Computed values

Formula  Symmetry  Case  Theory  Remark  Result
InGaZnO₄ (IGZO)  P2/m  defect pair of a hafnium substitutional on indium and the fluorine interstitial, with its cations ordered, on the In site with 6 O neighbours at a mean 2.19 Å, net spin 0 μB at charge +2 and 1 μB at charge +1  HISS  the same atoms are lower as another defect; this method missed its lab check  transition level ε(2+/+) measured from the VBM 0.72 eV; transition level ε(2+/+) measured down from the CBM 3.32 eV
cassiterite (tin dioxide)  -  defect pair of an aluminum substitutional on tin and an aluminum substitutional on tin, in its lowest form at each charge  HSE  not checked against measurements  acceptor ionization energy (0/-) 0.63 eV; pressure coefficient of ε(0/-1) − EV -6 meV/GPa; pressure coefficient of EC − ε(0/-1) 61 meV/GPa
Al₇BN₈  Cm  ruthenium substitutional on aluminum, an ordered alloy, on the 4b site with 4 N neighbours at a mean 1.90 Å  DD-RSH-CAM  less sure for a partly filled d or f shell; a charge may not be stable; the carriers may be the host's own  transition level ε(3-/4-) measured from the VBM 5.83 eV; transition level ε(3-/4-) measured down from the CBM 0.06 eV
substitutional defect P_W in an unsupported 2H-WS₂ sheet one monolayer thick  -  -  r²SCAN+rVV10  such values missed their lab check  transition level ε(+/0) measured from the VBM 0.06 eV; donor ionization energy (+/0) 1.92 eV; absolute (+1/0) transition level (vacuum level = 0) -5.90 eV; acceptor ionization energy (0/-) 1.04 eV; transition level ε(0/-) measured down from the CBM 0.94 eV; absolute (0/-1) transition level (vacuum level = 0) -4.92 eV
γ-indium monoselenide  -  nickel interstitial  r²SCAN+rVV10 with HSE06 band edges  a lower state may be missing; less sure for a partly filled d or f shell  transition level ε(+/0) measured from the VBM 0.34 eV; donor ionization energy (+/0) 0.81 eV
ordered Hf₀.₅Zr₀.₅O₂  Pc  defect pair of an aluminum substitutional on hafnium and a tantalum substitutional on hafnium, an ordered alloy, in its lowest form at each charge  HSE  not checked against measurements  transition level ε(+/0) measured from the VBM 0.91 eV; pressure coefficient of ε(+1/0) − EV -3 meV/GPa; pressure coefficient of EC − ε(+1/0) 13 meV/GPa
trigonal yttrium oxyfluoride  -  phosphorus substitutional on fluorine  G0W0 from r²SCAN + r²SCAN relaxation energies  an unsure finite-size correction; the host's gap may be too narrow; not converged with the cell's size; not checked against measurements  transition level ε(6+/4+) measured from the VBM 2.22 eV
rutile germania  -  molybdenum interstitial  HSE  a lower state may be missing; less sure for a partly filled d or f shell; a charge may not be stable; the host's gap may be too narrow; this method missed its lab check  transition level ε(4+/3+) measured from the VBM 1.87 eV; transition level ε(4+/3+) measured down from the CBM 1.91 eV; transition level ε(3+/2+) measured from the VBM 1.97 eV; transition level ε(3+/2+) measured down from the CBM 1.81 eV
Y on Mo's site beside a vacancy of Te in free-standing monolayer 2H-MoTe2  -  -  r²SCAN+rVV10  such values missed their lab check  transition level ε(-/2-) measured from the VBM 1.29 eV; transition level ε(-/2-) measured down from the CBM -0.12 eV; absolute (-1/-2) transition level (vacuum level = 0) -3.79 eV
HfO₂ (hafnia)  Pca2₁  magnesium substitutional on hafnium, net spin 1 μB at charge +1 and 0 μB at charge 0, in a metastable form at charge 0  DD-r²SCAN  the same atoms are lower as another defect  transition level ε(+/0) measured from the VBM 1.36 eV; donor ionization energy (+/0) 5.51 eV
zinc-blende GaP  F-43m  Zr on Ga's site, in its lowest form at each charge  r²SCAN  not checked against measurements  transition level ε(+/0) measured from the VBM 1.07 eV; pressure coefficient of ε(+1/0) − EV -7 meV/GPa; pressure coefficient of EC − ε(+1/0) -12 meV/GPa
monoclinic zirconium dioxide  -  defect pair of a germanium substitutional on zirconium and an yttrium substitutional on zirconium, in its lowest form at each charge  HSE  the pair may not be bound; its two charges lie on unlike sites or axes; not checked against measurements  transition level ε(-/3-) measured from the VBM 4.07 eV; pressure coefficient of ε(-1/-3) − EV 42 meV/GPa; pressure coefficient of EC − ε(-1/-3) -45 meV/GPa
Ga7AlAs8  F-43m  W on Ga's site, an ordered alloy, on the 4a site with 4 As neighbours at a mean 2.46 Å  r²SCAN with HSE06 band edges  spin-orbit coupling matters here, and is left out; less sure for a partly filled d or f shell  transition level ε(+/0) measured from the VBM 0.95 eV; donor ionization energy (+/0) 0.54 eV; acceptor ionization energy (0/-) 1.30 eV; transition level ε(0/-) measured down from the CBM 0.19 eV
alpha-aluminum oxide  R3̄c  defect pair of a magnesium substitutional on aluminum and a vacant oxygen site, net spin 1 μB at charge 0 and 0 μB at charge -1  HSE  -  acceptor ionization energy (0/-) 4.65 eV; transition level ε(0/-) measured down from the CBM 3.47 eV
4H-silicon carbide  P6₃mc  defect pair of a beryllium substitutional on silicon and a magnesium substitutional on silicon, in its lowest form at each charge  r²SCAN  the spin is unsure; not checked against measurements  acceptor ionization energy (0/-) 0.41 eV; pressure coefficient of ε(0/-1) − EV 0 meV/GPa; pressure coefficient of EC − ε(0/-1) 2 meV/GPa
ferroelectric LiTaO3  R3c  P on Ta's site  G0W0 from r²SCAN + r²SCAN relaxation energies  the host's gap is unsure; the carriers probably lie mostly on the host's atoms; not converged with the cell's size; not checked against measurements  transition level ε(2+/0) measured from the VBM 1.79 eV
wurtzite gallium nitride  P6₃mc  defect pair of a calcium substitutional on gallium and a vacant gallium site, net spin 1 μB at charge -1 and 2 μB at charge -2, in a metastable form at charge -1  r²SCAN  may be a broken-symmetry spin state; one charge is never the lowest (negative U); the pair isn't bound at some charges; this method missed its lab check  transition level ε(-/2-) measured from the VBM 1.10 eV; transition level ε(-/2-) measured down from the CBM 1.27 eV
B-Nb2O5  C2/c  interstitial Cr  r²SCAN with HSE06 band edges  a lower state may be missing; less sure for a partly filled d or f shell; an unsure finite-size correction; the host's gap is unsure  transition level ε(6+/5+) measured from the VBM 0.94 eV; transition level ε(6+/5+) measured down from the CBM 3.12 eV; transition level ε(5+/4+) measured from the VBM 1.41 eV; transition level ε(5+/4+) measured down from the CBM 2.65 eV; transition level ε(4+/3+) measured from the VBM 1.75 eV; transition level ε(4+/3+) measured down from the CBM 2.31 eV
Ta₃N₅ (tantalum(V) nitride)  Cmcm  lithium substitutional on tantalum, on the 4c site with 6 N neighbours at a mean 2.08 Å  G0W0 from r²SCAN + r²SCAN relaxation energies  a charge may not be stable; not converged with the cell's size; not checked against measurements  transition level ε(2+/+) measured from the VBM 0.85 eV
an adatom of Zr on free-standing monolayer 2H-MoSe2  -  -  HSE  such values missed their lab check  transition level ε(2+/+) measured from the VBM 0.34 eV; transition level ε(2+/+) measured down from the CBM 1.64 eV; absolute (+2/+1) transition level (vacuum level = 0) -5.38 eV
cubic zinc telluride  -  arsenic interstitial  DD-RSH-CAM  a lower state may be missing; spin-orbit coupling matters here, and is left out; a charge may not be stable; this method missed its lab check  transition level ε(3+/+) measured from the VBM 0.13 eV; transition level ε(3+/+) measured down from the CBM 2.68 eV
zircon (ZrSiO₄)  -  rhodium substitutional on silicon  DD-RSH-CAM  less sure for a partly filled d or f shell  transition level ε(+/0) measured from the VBM 2.37 eV; donor ionization energy (+/0) 5.63 eV; acceptor ionization energy (0/-) 3.92 eV; transition level ε(0/-) measured down from the CBM 4.08 eV; transition level ε(-/2-) measured from the VBM 4.80 eV; transition level ε(-/2-) measured down from the CBM 3.20 eV
substitutional defect Cr_Mo in an unsupported MoSi₂N₄ sheet one monolayer thick  -  -  dielectric-dependent range-separated hybrid r²SCAN  a charge is only barely stable; such values missed their lab check  transition level ε(+/0) measured from the VBM 0.13 eV; donor ionization energy (+/0) 2.72 eV; absolute (+1/0) transition level (vacuum level = 0) -5.90 eV
rhombohedral perovskite LAO  -  defect pair of a calcium substitutional on lanthanum and a calcium substitutional on lanthanum, in its lowest form at each charge  HSE  not checked against measurements  acceptor ionization energy (0/-) 0.73 eV